Computed values

amorphous HfO2 with 6.7 OH per nm², reaction SiMe3(OMe) → SiMe3* + OMe* (with further changes of bonds; SiMe3(OMe) = methoxytrimethylsilane), 1.19 nm² cell, gas at 10 Pa | transition-state theory on r2SCAN+rVV10 (remark: this method missed its lab check on sticking probabilities; a lower path may exist; one patch of a glass that a learned potential made; with estimated vibrations) | log10 of the pre-exponential factor for the reaction from the adsorbed state in s⁻¹ at 250 °C 11.0 | log10 of the rate constant from the adsorbed state in s⁻¹ at 250 °C -1.3
a-SiO₂ in the dried state (surface concentration of free OH: 1.4/nm²) with Si sites that are strained and exposed, reaction GeCl4 → GeCl3* + Cl*, A = 1.45 nm², P = 10 Pa | transition-state theory on r2SCAN+rVV10 (remark: this method missed its lab check on sticking probabilities; one patch of a glass that a learned potential made; the slab has a lower form; with estimated vibrations) | log10 of the pre-exponential factor for the reaction from the adsorbed state in s⁻¹ at 250 °C 11.7 | log10 of the rate constant from the adsorbed state in s⁻¹ at 250 °C 7.1
a-Si₃N₄ surface bearing 4.3 NH₂ groups and 4.3 NH groups per nm², reaction N-H* + AlMe2(OiPr) → N-AlMe(OiPr)* + CH4 (AlMe2(OiPr) = isopropoxodimethylaluminium), A = 1.16 nm², P = 10 Pa | transition-state theory on r2SCAN+rVV10 (remark: this method missed its lab check on sticking probabilities; its edge-sharing tetrahedra may be unusually reactive; one patch of a glass that a learned potential made; the slab has a lower form; with estimated vibrations) | log10 of the pre-exponential factor for the reaction from the adsorbed state in s⁻¹ at 250 °C 13.1 | log10 of the rate constant from the adsorbed state in s⁻¹ at 250 °C 1.0
bare ruthenium(0001), reaction [C6H17N2Si]* + Ta(NMe2)5 → NMe2* + [C6H17N2Si]Ta(NMe2)4* (Ta(NMe2)5 = pentakis(dimethylamido)tantalum) at a full inhibitor layer of bis(dimethylamino)dimethylsilane (bound by SiMe2(NMe2)2 → SiC6H17N2* + ½ H2; 1.9 per nm²), A = 1.57 nm², P = 10 Pa | transition-state theory on r2SCAN+rVV10 (remark: not checked against measurements; from a constrained structure, not a true saddle; with estimated vibrations) | log10 of the pre-exponential factor for the reaction from the adsorbed state in s⁻¹ at 250 °C 9.0 | log10 of the rate constant from the adsorbed state in s⁻¹ at 250 °C -22.0
bare copper(111), reaction [C12H28NSi]* + Hf(NMe2)4 → NMe2* + [C12H28NSi]Hf(NMe2)3* (Hf(NMe2)4 = tetrakis(dimethylamido)hafnium) at a full inhibitor layer of (dimethylamino)dimethyl(octyl)silane (bound by SiMe2(nOct)(NMe2) → SiC12H28N* + ½ H2; 1.3 per nm²), A = 1.48 nm², P = 10 Pa | transition-state theory on r2SCAN+rVV10 (remark: not checked against measurements; an unconfirmed saddle; with estimated vibrations) | log10 of the pre-exponential factor for the reaction from the adsorbed state in s⁻¹ at 250 °C 9.9 | log10 of the rate constant from the adsorbed state in s⁻¹ at 250 °C -8.5
amorphous Al₂O₃ with 7.2 OH/nm², reaction O-H* + MoO2Cl2 → O-MoO2Cl* + HCl at a full inhibitor layer of dichlorodimethylsilane (bound by SiMe2Cl2 + H* → SiC2H6Cl* + HCl; 3.6 per nm²), A = 1.11 nm², P = 10 Pa | transition-state theory on r2SCAN+rVV10 (remark: not checked against measurements; one patch of a glass that a learned potential made; the slab has a lower form; with estimated vibrations) | log10 of the pre-exponential factor for the reaction from the adsorbed state in s⁻¹ at 400 °C 12.4 | log10 of the rate constant from the adsorbed state in s⁻¹ at 400 °C -5.4
W native oxide, modeled as a-WO₃ with 4.1 OH/nm², reaction MoCl5 → MoCl4* + Cl* at a full inhibitor layer of butanethiol (bound by BuSH + OH* → C4H9S* + H2O; 4.1 per nm²), less one molecule per cell,, A = 1.46 nm², P = 10 Pa | transition-state theory on r2SCAN+rVV10 (remark: not checked against measurements; from a constrained structure, not a true saddle; one patch of a glass that a learned potential made; with estimated vibrations) | log10 of the pre-exponential factor for the reaction from the adsorbed state in s⁻¹ at 400 °C 13.2 | log10 of the rate constant from the adsorbed state in s⁻¹ at 400 °C 1.6
bare tungsten(110), reaction Hf(NMe2)4 → Hf(NMe2)3* + NMe2* (Hf(NMe2)4 = tetrakis(dimethylamido)hafnium) at a full inhibitor layer of isopropanol (bound by iPrOH → C3H7O* + ½ H2; 4.0 per nm²), less one molecule per cell,, A = 1.48 nm², P = 10 Pa | transition-state theory on r2SCAN+rVV10 (remark: not checked against measurements; the inhibitors move aside, over an unknown barrier; with estimated vibrations) | log10 of the pre-exponential factor for the reaction from the adsorbed state in s⁻¹ at 250 °C 8.2 | log10 of the rate constant from the adsorbed state in s⁻¹ at 250 °C -5.2
bare platinum(111), reaction [C6H15O3Si]* + Hf(NMe2)4 → NMe2* + [C6H15O3Si]Hf(NMe2)3* (Hf(NMe2)4 = tetrakis(dimethylamido)hafnium) at a full inhibitor layer of trimethoxy(propyl)silane (bound by Si(nPr)(OMe)3 → SiC6H15O3* + ½ H2; 1.8 per nm²), A = 1.67 nm², P = 10 Pa | transition-state theory on r2SCAN+rVV10 (remark: not checked against measurements; an unconfirmed saddle; with estimated vibrations) | log10 of the pre-exponential factor for the reaction from the adsorbed state in s⁻¹ at 250 °C 13.1 | log10 of the rate constant from the adsorbed state in s⁻¹ at 250 °C 1.8
clean TiN(100) surface, reaction [C2H5O]* + RuCp2 → C5H5* + [C2H5O]Ru(C5H5) (RuCp2 = bis(cyclopentadienyl)ruthenium) at a full inhibitor layer of ethanol (bound by EtOH → C2H5O* + ½ H2; 6.7 per nm²), A = 1.78 nm², P = 10 Pa | transition-state theory on r2SCAN+rVV10 (remark: not checked against measurements; from a constrained structure, not a true saddle; with estimated vibrations) | log10 of the pre-exponential factor for the reaction from the adsorbed state in s⁻¹ at 250 °C 12.8 | log10 of the rate constant from the adsorbed state in s⁻¹ at 250 °C -51.8
native copper oxide modeled as Cu₂O(100) with 5.6 bridging OH nm⁻², reaction Ru(tmm)(CO)3 → Ru(tmm)(CO)2* + CO (Ru(tmm)(CO)3 = tricarbonyl(trimethylenemethane)ruthenium) at a full inhibitor layer of acetic acid (bound by AcOH + OH* → C2H3O2* + H2O; 5.6 per nm²), A = 1.43 nm², P = 10 Pa | transition-state theory on r2SCAN+rVV10 (remark: not checked against measurements; a surface atom is drawn up, over an unknown barrier; from a constrained structure, not a true saddle; its electronic state is in doubt; with estimated vibrations) | log10 of the pre-exponential factor for the reaction from the adsorbed state in s⁻¹ at 250 °C 12.4 | log10 of the rate constant from the adsorbed state in s⁻¹ at 250 °C -24.4
amorphous Ta2O5 with 4.7 OH per nm², reaction Hf(NMe2)4 → HfC8H24N4(H2)* (in which the surface's O-H bond parts, with what it took from the surface in brackets; Hf(NMe2)4 = tetrakis(dimethylamido)hafnium) at a full inhibitor layer of trimethoxy(propyl)silane (bound by Si(nPr)(OMe)3 + H* → SiC5H13O2* + CH4O; 1.6 per nm²), 1.27 nm² cell, gas at 10 Pa | transition-state theory on r2SCAN+rVV10 (remark: not checked against measurements; from a constrained structure, not a true saddle; one patch of a glass that a learned potential made; the slab has a lower form; the top may be a constrained point on the way into the layer; with estimated vibrations) | log10 of the pre-exponential factor for the reaction from the adsorbed state in s⁻¹ at 250 °C 8.5 | log10 of the rate constant from the adsorbed state in s⁻¹ at 250 °C -0.8